GFN1-xTB (tight binding) run on TiSi3C4 (space group P-4m2), (001) plane strained biaxially by +2%, remaining dimensions unchanged (remark: doubtful) finished: me* = 5.05 m0
LDA (VWN) run on CaZn2P2 (calcium zinc phosphide) (space group P-3m1), [0001] axis strained by -3%, remaining dimensions unchanged finished: me* = 0.32 m0
r2SCAN meta-GGA run on antifluorite Rb2Se (space group Fm-3m), (001) biaxial strain, ε = -0.75% finished: me* = 0.33 m0
GGA-PBE run on zinc-blende AlP (space group F-43m), -2% uniaxial strain along [001] (remark: doubtful: the result may have an error that comes from the set-up or the analysis) finished: me* = 0.35 m0
GGA-PBE run on GaAlN2 (gallium aluminum nitride) (space group R3m), (0001) plane strained biaxially by +1.6%, remaining dimensions unchanged finished: me* = 0.21 m0
r2SCAN meta-GGA run on rhombohedral NaN3, uniaxial [0001] strain of +1% (remark: doubtful) finished: me* = 1.46 m0
GGA-PBEsol run on MgZn2O3 (magnesium zinc oxide) (space group I-4m2), [001] axis strained by +4.5%, remaining dimensions unchanged finished: me* = 0.21 m0
GGA-PBEsol run on chalcopyrite AgGaS2 (space group I-42d) finished: me* = 0.13 m0
BLYP run on TiSiC2 (space group P-4m2) finished: me* = 0.53 m0
rSCAN run on InAl2P2As (space group P3m1) finished: me* = 0.34 m0
PBEsol+D3 run on cubic Li3Sb, uniaxial [110] strain of -1.6% (remark: doubtful: the result may have an error that comes from the set-up or the analysis) finished: me* = 0.36 m0
GGA-PBEsol run on InBPSb (space group R3m), (0001) plane strained biaxially by +3%, remaining dimensions unchanged finished: me* = 0.18 m0